DFT results

Task: estimate the DFT (r2SCAN) result for the TiN/AlN(0001) interface.
Answer: interface energy 1.29 J/m²

Q: What does DFT (r2SCAN) give for PdSb on AlGaSb2(001)?
A: The interface energy is 0.64 J/m².